{"formula": "Cr1 Eu1 O4", "sg": "I41/amd", "xc": "DFT-r2SCAN", "bulk-to-shear modulus ratio": 2.69, "longitudinal sound velocity [km s⁻¹]": 5.12, "transverse speed of sound [km s⁻¹]": 2.55, "mean acoustic wave velocity [km s⁻¹]": 2.86, "Debye temperature T_D [K]": 352, "minimum phonon thermal conductivity [W/m·K]": 0.97}
{"formula": "Ce2Tc3Cu", "sg": "C2/m", "xc": "DFT-r2SCAN", "electron occupation of the 3d subshell per copper atom": 9.6, "barycentre of the filled part of the Cu 3d band referenced to the Fermi energy [eV]": -3.43}
{"formula": "As1 Cu1 Li2", "sg": "P63/mmc", "xc": "DFT-r2SCAN", "rigidity modulus [GPa]": 41.5, "Young's modulus of elasticity [GPa]": 100, "Poisson ratio": 0.21, "mass density [g/cm³]": 4.27, "bulk modulus B [GPa]": 53.0, "elastic anisotropy index Aᵁ": 0.83}
{"formula": "Cs2VF6", "sg": "Cmcm", "xc": "r2SCAN+U", "convex hull distance ΔE_hull [meV atom⁻¹]": 0.0, "mass density [g/cm³]": 4.35}
{"formula": "B2 Mg2 Rh5 Sn1", "sg": "P4/mbm", "xc": "DFT-r2SCAN", "Rh 4d projected DOS at the Fermi level (states/eV per Rh atom)": 0.28, "Sn 5s projected DOS at the Fermi level (states/eV per Sn atom)": 0.004, "Sn 5p projected DOS at the Fermi level (states/eV per Sn atom)": 0.15, "B 2p projected DOS at the Fermi level (states/eV per B atom)": 0.10}
{"formula": "La2Cu3InSn4", "sg": "P-4m2", "xc": "DFT-r2SCAN", "main component V_zz of the EFG tensor at La [×10²¹ V/m²]": 4.94, "La-site field-gradient asymmetry parameter": 0.51, "magnitude of e²qQ/h at the La site [MHz]": 24.6, "highest zero-field quadrupole resonance frequency of the La nuclei [MHz]": 5.13, "main component V_zz of the EFG tensor at In [×10²¹ V/m²]": -6.61, "In-site field-gradient asymmetry parameter": 0.00}
{"formula": "Co1 Mn5 Ta6", "sg": "Immm", "xc": "DFT-r2SCAN", "average volume of tantalum atoms by Bader partitioning [Å3]": 14.5, "average volume of manganese atoms by Bader partitioning [Å3]": 13.8, "average volume of cobalt atoms by Bader partitioning [Å3]": 13.7}
{"formula": "La2Pt4Ga3As", "sg": "P-4m2", "xc": "DFT-r2SCAN", "electron occupation of the 5d subshell per lanthanum atom": 2.0, "barycentre of the filled part of the La 5d band referenced to the Fermi energy [eV]": -2.96, "electron occupation of the 4f subshell per lanthanum atom": 0.2, "barycentre of the filled part of the La 4f band referenced to the Fermi energy [eV]": -2.16, "electron occupation of the 5d subshell per platinum atom": 8.9, "barycentre of the filled part of the Pt 5d band referenced to the Fermi energy [eV]": -3.70}
{"formula": "C14H19N", "sg": "P-1", "xc": "r2SCAN+rVV10 shifted to the HSE06 gap", "RI (long-wavelength limit)": 1.71, "ε_inf": 2.94, "n(589 nm)": 1.74, "birefringence in the long-wavelength limit": 0.179, "optical anisotropy Δn (589 nm)": 0.198, "Abbe coefficient": 38}
{"formula": "O6 Sr1 U1 V1", "sg": "P312", "xc": "r2SCAN+U", "magnitude of the V spin magnetic moment with spin-orbit coupling [Bohr magnetons]": 0.78, "total m_s (with SOC) [μB per formula unit]": 0.99}
{"formula": "Al5 Y4 Zr1", "sg": "P4/mmm", "xc": "DFT-r2SCAN", "distance between nearest aluminum atoms [Å]": 2.83, "NN Zr–Al separation [Å]": 2.92, "NN Y–Al separation [Å]": 3.12}
{"formula": "In6 La1 Pd1", "sg": "P4/mmm", "xc": "DFT-r2SCAN", "electron occupation of the 5d subshell per lanthanum atom": 2.0, "barycentre of the filled part of the La 5d band referenced to the Fermi energy [eV]": -2.16, "electron occupation of the 4f subshell per lanthanum atom": 0.2, "barycentre of the filled part of the La 4f band referenced to the Fermi energy [eV]": -1.02, "electron occupation of the 4d subshell per palladium atom": 9.3, "barycentre of the filled part of the Pd 4d band referenced to the Fermi energy [eV]": -3.54}